| Compound | Case | Functional | Density of states within about 0.2 eV of the Fermi level [states/eV per atom] |
|---|---|---|---|
| Ir8V | thin film exposing the (110) face, about 11 Å thick ({100} on the underlying cubic axes) | DFT-HSE06 | 0.825 |